DFT results

DFT (r2SCAN) gives Si-site Co in zinc metasilicate (ZnSiO3) (Ibam) (1 in 8) a calculated widest gap near the Fermi level of 1.395 eV and a calculated gap between filled and empty levels of 1.202 eV.
PET-OMat-S (machine-learned potential) predicts that neutral antisite Ga on the Co sublattice in intermetallic BaCo2Ga3 (Cmcm) (24-atom cell, from the pure elements) has a defect formation energy of 0.07 eV.
PBEsol+D3 gives Te substituting for Sb (site 1 of 2) in Ga7As5Sb2 (Cm) (1 in 6) (remark: doubtful: it includes the strain energy of another functional's geometry) a substitution energy of 0.12 eV.
DD-RSH-CAM predicts that a neutral Sb vacancy defect (site 5 of 6) in InGaAl4Sb6 (indium gallium aluminum antimonide) (P1) (24-atom cell) (remark: doubtful) has a net spin moment of the cell of 0.000 μB and a largest spin moment on one atom of 0.000 μB.
HISS predicts that the (11-20) facet of intermetallic MoPd3 (R-3m) (11.0 Å film) has a work function of 4.47 eV.
DFT-PBEsol predicts that Ni-site Rh in CsCl-type nickel monoaluminide (1 in 16) has a density of states within about 0.4 eV of the Fermi level of 0.435 states/eV per atom.
DFT-PBEsol gives the (11-20) surface of In3Te (R-3m) (6.2 Å film) a work function of 4.00 eV.
r2SCAN+D3(BJ)-ATM gives rubidium silver bismuth chloride (Rb2AgBiCl6) (I4/m) a mean electron mass of 0.53 electron masses.
N12 predicts that the (110) facet of intermetallic AgCu2Zn3 (P4/mmm) (6.0 Å film) (remark: doubtful: it includes the strain energy of another functional's geometry) has a surface energy of 1.22 J/m².
DFT-PBEsol gives NbV3Mo2Al2 (C2) an energy of formation of -0.19 eV per atom.
DFT (r2SCAN) gives C-site N in Ti3PtC2 (titanium platinum carbide) (P63/mmc) (1 in 16) a lattice constant a of 3.037 Å, a lattice constant c of 18.17 Å, a mean distance from the doped site to its 6 nearest neighbours of 2.126 Å and a change in volume per atom of -0.292 %.
PBEsol+U predicts that Na2UF6 (P321) (remark: doubtful) has a calculated widest gap near the Fermi level of 3.490 eV.
optPBE-vdW predicts that Ag substituting for Ca (6-fold site) in Ca3TeO6 (P21/c) (1 in 12) has a calculated widest gap near the Fermi level of 2.508 eV and a calculated gap between filled and empty levels of 0.191 eV.
DFT-PBEsol gives a slab cut parallel to the (100) plane of Na3CrO4 (sodium chromium oxide) (about 10 Å thick (on the ordered crystal's own axes)) a work function of 2.89 eV.
r2SCAN+SOC gives the (100) facet of orthorhombic tungsten diphosphide (4.7 Å film) (remark: doubtful: it includes the strain energy of another functional's geometry) a surface energy of 2.48 J/m².
DFT (r2SCAN) gives neutral antisite Be on the W sublattice in intermetallic Be12W (I4/mmm) (52-atom cell, W-rich) a defect formation energy of 2.70 eV.